With DFT-PBEsol, we obtain for AlGa$_{2}$PtLa(100) (space group No. 44) (17.0 Å film) an electron work function of 4.09 eV.

Calculations on GaCu$_{2}$Ca$_{2}$(010) (space group No. 15) (11.1 Å film) with optB88-vdW yield a density of electronic states g(E) within roughly 0.2 eV on either side of the Fermi level of 0.614 states/eV per atom.

With DFT-r2SCAN, we obtain for Pd$_{2}$ZrSb(10$\bar{1}$0) (space group No. 194) (11.5 Å film) a surface energy γ of 1.56 J m-2.

With DFT-PBEsol, we obtain for a Fe$_{\mathrm{Si}}$ center in TiSrSi$_{2}$O$_{7}$ (space group No. 63) (1 in 8) (remark: doubtful: the cell isn't fully relaxed) a ΔE$_{sub}$ of 6.36 eV.